Crystal & Case & Theory & Remark & Result \\
\hline
Pca2₁ HfO2 with 12.5% Sc on cation sites and 6.25% F on anion sites & unstressed, a single quasi-random Hf28Sc4O60F4 supercell, uniform P reversal in which polar and spacer layers trade places & DFT-LDA & not checked against measurements; another path to the same state is lower & ΔE_sw (switching barrier) 150.7 meV per formula unit \\
perovskite SrTiO3 with 5 Ca for Sr in 8 formula units & one quasi-random cell, stress-free, space group Pm & DFT (PBEsol) & not checked against measurements & ω_min of the optical phonons at Γ (40-atom cell, nonanalytic term excluded) 70 cm-1; maximum optical phonon frequency at Γ (40-atom cell, LO–TO splitting neglected) 809 cm-1 \\
an O vacancy holding one H in amorphous In-Zn oxide (In:Zn = 1:5) & Fermi level at the conduction band minimum, against ½O2 and ½H2 & HISS & a learned potential made the glass; not checked against measurements & σ(E_f) over sites, q = +1 0.38 eV \\
bare W(110) & reaction SiH2(NEt2)2 → SiH(NEt2)2* + H* (SiH2(NEt2)2 = bis(diethylamino)silane) at a full inhibitor layer of (dimethylamino)trimethylsilane (bound by SiMe3(NMe2) → SiC5H14N* + ½ H2; 2.0 per nm²), 1.48 nm² cell & rev-vdW-DF2//r²SCAN+rVV10 & not checked against measurements; the inhibitors move aside, over an unknown barrier; the top may be a constrained point on the way into the layer & ΔE‡ relative to the separated reactants 0.07 eV; transition-state destabilization by the inhibitor (positive if raised), inhibited minus uninhibited surface at their respective best sites 3.48 eV \\
bare monoclinic HfO2(-111) & surface Hf atom (bonded to 6 O, and to C of the adsorbate; 0.9 Å below the adsorbate-free surface's top heavy atom) beside intact adsorbed AlMe2Cl, coverage 0.76 per nm² & r²SCAN on r²SCAN+rVV10 geometries & - & ground-state partial charge on Hf from Bader analysis 2.64 e; final-state partial charge on Hf from Bader analysis, including the charge of the core hole 2.75 e \\
hydroxylated hexagonal La2O3(0001) with a surface OH concentration of 10.0 × 10¹⁴ cm⁻² & reaction O-H* + Hf(NEtMe)4 → O-Hf(NEtMe)3* + HNEtMe (first ligand exchange), in-plane supercell area 1.20 nm² & rev-vdW-DF2//r²SCAN+rVV10 & r2SCAN+rVV10 missed its lab check on barriers & ΔE‡_overall, largest rise from any state to a subsequent one, desorption step included 0.34 eV \\
the reaction NbF3* → NbF2* + F* on Si-terminated NbSi2(10-12) & - & rev-vdW-DF2 & this method puts whole depositions too far uphill; the surface itself rearranges & surface reaction energy ΔE, each adsorbate in its own cell -0.15 eV \\
an interstitial O2 molecule in amorphous In-Zn oxide (In:Zn = 1:1) & at a site beside a void where it rests at charge 0 as a triplet O2 molecule, with O bonded to In at 2.60 Å, and O bonded to Zn at 2.29 Å, Zn at 2.40 Å, Fermi level at the conduction band minimum, against O2 gas & r2SCAN meta-GGA & a learned potential made the glass; not checked against measurements, and a related check on crystals missed; without dispersion; one site in one model & energy of formation for charge state 0 1.26 eV \\
gallium zinc oxide (amorphous, 1 Ga per 2 Zn) & O atom (bonded to 1 Ga and 3 Zn; 3.55 Å from the defect) at interstitial H (charge +1; as a hydroxyl; nearest metals Ga at 2.4 Å, Zn at 2.5 Å, Zn at 2.6 Å, Ga at 2.8 Å and Zn at 3.1 Å) & r2SCAN meta-GGA & not checked against measurements; a learned potential made the glass; without the cell's charged background, about 0.2 eV higher per unit of positive charge; with the core hole its sign may differ & initial-state oxygen 1s core-electron binding energy minus its mean value in the film without defects 0.43 eV; initial-state O 1s core-level binding energy shift relative to the same atom in the defect-free structure 0.19 eV \\
zinc-blende GeSi & Si-site Pt (PtSi), ordered model, charge q = 0 & DFT (PBEsol) & rough, as its electronic state depends on the k-points; rough, as an atom is too loosely held to be harmonic; the force constants are rough & Pt–Ge bond-stretching stiffness for each of the 4 Ge atoms closest to Pt 8.3 eV/Å² \\
a-Ta2O5 with an OH site density of 4.7 sites/nm² & reaction Hf(NO3)4 → Hf(NO3)3* + NO3* (with one of the surface's OH pulled off it and onto the Hf), A = 1.27 nm², P = 10 Pa & transition-state theory on r²SCAN+rVV10 & this method missed its lab check on sticking probabilities; one patch of a glass that a learned potential made; the slab has a lower form; with estimated vibrations & log10 of the pre-exponential factor for the reaction from the adsorbed state in s⁻¹ at 250 °C 13.5; common logarithm of the forward reaction rate coefficient (per second, from the adsorbed state) at 250 °C -0.4 \\
polar orthorhombic (Pca21) Hf0.5Zr0.5O2 with Ce on 25% of the cation sites & stress-free, one quasi-random Hf12Zr12Ce8O64 cell, single domain, axis 1 the long one and 3 along the polarization as counted from fluorite & HSE06 hybrid DFT & not checked against measurements; the polar phase is strongly distorted & C11 307 GPa; C22 400 GPa; C33 398 GPa; C23 146 GPa; C13 108 GPa; C12 132 GPa \\
CH3C(CH2)OH* on Ru(10-15) & - & RPBE//rev-vdW-DF2 & the same calculation in rev-vdW-DF2 missed its lab check on binding energies & Gibbs adsorption energy within the harmonic approximation at 200 °C and 10 Pa 0.46 eV; Gibbs adsorption energy within the harmonic approximation at 300 °C and 10 Pa 0.73 eV; Gibbs adsorption energy within the harmonic approximation at 400 °C and 10 Pa 0.99 eV \\
aqueous cleavage of the As-O bond of As(OH)2-OAs(OH)2 (a cluster model of the native oxide of a III-V compound of As) by water & pure water, 3 explicit water molecules added, via the associative pathway & r²SCAN-D4/SMD//B3LYP-D4 & this method missed its lab check; no saddle was found, so a constrained structure stands in for it; in ωB97M-V/SMD it lies below a neighboring minimum, so is no barrier from that side & ΔG of TS2 vs. separated reactants (As–O cleavage, 25 °C) 70.6 kJ/mol \\
free pair of neutral molybdenum and hafnium atoms & lowest-energy electronic state found & scalar-relativistic r²SCAN & - & HOMO eigenvalue at an interatomic distance of 1.4 Å -3.41 eV; HOMO eigenvalue at an interatomic distance of 1.5 Å -3.00 eV; HOMO eigenvalue at an interatomic distance of 1.6 Å -3.52 eV; HOMO eigenvalue at an interatomic distance of 1.8 Å -3.53 eV; HOMO eigenvalue at an interatomic distance of 2 Å -3.77 eV; HOMO eigenvalue at an interatomic distance of 2.2 Å -3.58 eV \\
reaction SiH3Cl* → SiH3* + Cl* on Si-terminated C54-TiSi2(111) precovered with 10.3 Cl per nm² & slab cell with a surface area of 1.36 nm² & r²SCAN+rVV10//rev-vdW-DF2 & the same calculation in rev-vdW-DF2 missed its lab check on clean surfaces' barriers; the surface itself rearranges; the layer rearranges into a lower form than its reference; the layer has a lower arrangement that the search missed; the barrier may be too high, as the path starts above the reactants' lowest state; counts from the reactant's rearranged layer; the top may be too high, as its layer is in a higher form than the reactant's; may include a further rebuilding of the surface & activation energy from the adsorbed reactant 2.45 eV; reverse activation energy relative to the separately adsorbed products 1.77 eV \\